PET-MAD-S 1.6 (machine-learned potential) run on Ti2RuAl (P3m1) finished: stiffness matrix element C44 = 41.84 GPa, polycrystalline Poisson's ratio ν (Hill average) = 0.316, speed of sound (longitudinal, polycrystalline) = 5.771 km/s, v_t (polycrystal) = 2.991 km/s, Debye temperature derived from elastic moduli = 396.3 K
PET-OMAD-S (machine-learned potential) run on TaVN (P4/nmm) finished: stiffness matrix element C44 = 129.4 GPa, polycrystalline Poisson's ratio ν (Hill average) = 0.260, speed of sound (longitudinal, polycrystalline) = 6.283 km/s, v_t (polycrystal) = 3.579 km/s, Debye temperature derived from elastic moduli = 527.3 K
SevenNet-0 (machine-learned potential) run on ordered Hf0.25Zr0.25Ti0.5N (P4mm) finished: stiffness matrix element C44 = 91.46 GPa, polycrystalline Poisson's ratio ν (Hill average) = 0.326, speed of sound (longitudinal, polycrystalline) = 7.549 km/s, v_t (polycrystal) = 3.835 km/s, Debye temperature derived from elastic moduli = 577.2 K
DFT-PBEsol run on NaNCO (R3m), biaxial ε_∥ = -1%, (0001) plane finished: stiffness matrix element C44 = -0.26 GPa, strain energy E_s = 0.515 meV per atom, mean in-plane stress (negative in compression) = -0.404 GPa
DFT-PBEsol run on Ge3Si (P3m1) finished: stiffness matrix element C44 = 40.75 GPa, polycrystalline Poisson's ratio ν (Hill average) = 0.223, empirically predicted hardness H_V = 7.612 GPa, speed of sound (longitudinal, polycrystalline) = 5.517 km/s, v_t (polycrystal) = 3.294 km/s, Debye temperature derived from elastic moduli = 387.5 K
PET-OMAD-S (machine-learned potential) run on Zn3In2 (R-3m) finished: stiffness matrix element C44 = 13.02 GPa, polycrystalline Poisson's ratio ν (Hill average) = 0.379, speed of sound (longitudinal, polycrystalline) = 3.119 km/s, v_t (polycrystal) = 1.377 km/s, Debye temperature derived from elastic moduli = 170.6 K
DFT (LDA) run on MgNi2Sn (Fm-3m) finished: stiffness matrix element C44 = 93.73 GPa, polycrystalline Poisson's ratio ν (Hill average) = 0.324, speed of sound (longitudinal, polycrystalline) = 5.248 km/s, v_t (polycrystal) = 2.676 km/s, Debye temperature derived from elastic moduli = 374.1 K
DFT-PBEsol run on KMgSb (P4/nmm) finished: stiffness matrix element C44 = 11.48 GPa, polycrystalline Poisson's ratio ν (Hill average) = 0.241, speed of sound (longitudinal, polycrystalline) = 3.696 km/s, v_t (polycrystal) = 2.160 km/s, Debye temperature derived from elastic moduli = 226.3 K